First-principles data

Crystal; Symmetry; System; Functional; Result
orthorhombic Au4Si; C2221, #20; -; DFT-r2SCAN; "a 5.973 Å; lattice parameter b 7.816 Å; lattice parameter c 7.854 Å"
monoclinic aluminum niobate; P2, #3; -; DFT-r2SCAN; "a 5.922 Å; lattice parameter b 5.336 Å; lattice parameter c 9.623 Å"
trigonal MgCd2STe2; P3m1, #156; In replacing Cd (In_Cd) (next to 3 S and 1 Te), 1 out of 8; DFT-r2SCAN; "a 4.488 Å; lattice parameter c 10.88 Å; average bond length at the dopant site (4 nearest neighbors) 2.783 Å; atomic volume change ΔΩ/Ω0 1.231 %"
triclinic Ga7As4Sb3; P1, #1; Se replacing Sb (Se_Sb) (site 1 of 3), 1 out of 6; DFT-r2SCAN; "a 4.153 Å; lattice parameter b 5.858 Å; lattice parameter c 14.96 Å; average bond length at the dopant site (4 nearest neighbors) 2.594 Å; atomic volume change ΔΩ/Ω0 0.044 %"
orthorhombic Nb2Mo3Si10; Fmmm, #69; -; DFT-r2SCAN; "a 4.578 Å; lattice parameter b 7.961 Å; lattice parameter c 22.82 Å"
TaSnS2Se2; P-3m1; Br substituting for S, 1 in 8; r²SCAN+D3(BJ); "a 3.601 Å; lattice parameter c 12.33 Å; average bond length at the dopant site (3 nearest neighbors) 2.829 Å; atomic volume change ΔΩ/Ω0 2.824 %"
rhombohedral Hg2SeTe; R3m, #160; Ag replacing Hg (Ag_Hg) (next to 4 Te), 1 out of 16; DFT-r2SCAN; "a 4.484 Å; lattice parameter c 44.30 Å; average bond length at the dopant site (4 nearest neighbors) 2.731 Å; atomic volume change ΔΩ/Ω0 -1.052 %"
orthorhombic TiIr2Al8; Immm, #71; -; DFT-r2SCAN; "a 3.928 Å; lattice parameter b 7.551 Å; lattice parameter c 11.37 Å"
Ir4CoAl5; P4/mmm; -; DFT-PBEsol; "a 2.964 Å; lattice parameter c 14.74 Å; crystal density 12.34 g cm⁻³; average nearest-neighbor distance 2.546 Å; shortest interatomic distance 2.481 Å"
Bi5Se8; F-43m; -; DFT-r2SCAN; "a 12.07 Å; crystal density 6.331 g cm⁻³; average nearest-neighbor distance 2.800 Å; shortest interatomic distance 2.726 Å"
orthorhombic InGa3PSb3; Amm2, #38; Te replacing Sb (Te_Sb) (next to 3 Ga and 1 In), 1 out of 12; DFT-r2SCAN; "a 4.320 Å; lattice parameter b 8.607 Å; lattice parameter c 12.20 Å; average bond length at the dopant site (4 nearest neighbors) 2.787 Å; atomic volume change ΔΩ/Ω0 1.330 %"
monoclinic HfW2Sn; P21/m, #11; -; DFT-PBEsol; "a 4.523 Å; lattice parameter b 3.335 Å; lattice parameter c 9.972 Å; crystal density 15.06 g cm⁻³; average nearest-neighbor distance 2.755 Å; mean W–neighbor distance (8 nearest neighbors) 2.804 Å"
tetragonal potassium hexabromoosmate; I4/m, #87; Ru replacing Os (Ru_Os), 1 out of 4; DFT-r2SCAN; "a 7.253 Å; lattice parameter c 10.58 Å; average bond length at the dopant site (6 nearest neighbors) 2.502 Å; atomic volume change ΔΩ/Ω0 0.033 %"
monoclinic CsSiTe3; Cc, #9; -; DFT-r2SCAN; "a 8.575 Å; lattice parameter b 14.15 Å; lattice parameter c 13.59 Å"
Nb4InGaB2; P-6m2; Pb substituting for In, 1 in 4; DFT-r2SCAN; "a 3.225 Å; lattice parameter c 14.10 Å; average bond length at the dopant site (12 nearest neighbors) 3.139 Å; atomic volume change ΔΩ/Ω0 0.221 %"
Zr3O; -; (10-10) thin film, ca. 8 Å thick; DFT-PBEsol; "a 5.592 Å; lattice parameter b 15.45 Å; average nearest-neighbor distance 2.187 Å; thickness d from the bottommost to the topmost atom 6.315 Å"
NaCl-type gallium telluride; -; Pt replacing Ga (Pt_Ga), 1 out of 27; DFT-r2SCAN; "a 5.858 Å; average bond length at the dopant site (6 nearest neighbors) 2.763 Å; atomic volume change ΔΩ/Ω0 -0.499 %"
L12 NbRu3; Pm-3m, #221; W replacing Nb (W_Nb), 1 out of 8; DFT-r2SCAN; "a 3.867 Å; average bond length at the dopant site (12 nearest neighbors) 2.701 Å; atomic volume change ΔΩ/Ω0 -0.360 %"
WPd3; I4/mmm; Li substituting for Pd (site 2 of 2), 6.67% Li; DFT-r2SCAN; "a 3.831 Å; lattice parameter c 8.042 Å; average bond length at the dopant site (12 nearest neighbors) 2.738 Å; atomic volume change ΔΩ/Ω0 -0.557 %"
rhombohedral iridium trioxide; R-3c, #167; -; DFT-r2SCAN; "a 4.807 Å; lattice parameter c 12.76 Å"
orthorhombic FeAl6; Cmcm, #63; Pt replacing Fe (Pt_Fe), 1 out of 4; DFT-r2SCAN; "a 7.383 Å; lattice parameter b 6.470 Å; lattice parameter c 8.768 Å; average bond length at the dopant site (10 nearest neighbors) 2.623 Å; atomic volume change ΔΩ/Ω0 2.009 %"
rhombohedral Fe3Te4; R-3, #148; P replacing Te (P_Te) (3-fold site), 1 out of 16; DFT-r2SCAN; "a 9.914 Å; lattice parameter c 11.41 Å; average bond length at the dopant site (3 nearest neighbors) 2.249 Å; atomic volume change ΔΩ/Ω0 -1.083 %"
scrutinyite (lead dioxide); -; Al replacing Pb (Al_Pb), 1 out of 8; DFT-r2SCAN; "a 4.870 Å; lattice parameter b 5.967 Å; lattice parameter c 5.429 Å; average bond length at the dopant site (6 nearest neighbors) 1.945 Å; atomic volume change ΔΩ/Ω0 -4.184 %"
Zr2Ta3Ir; P63/mmc; -; DFT-r2SCAN; "a 5.566 Å; lattice parameter c 8.644 Å; crystal density 13.14 g cm⁻³; average nearest-neighbor distance 2.838 Å; shortest interatomic distance 2.704 Å"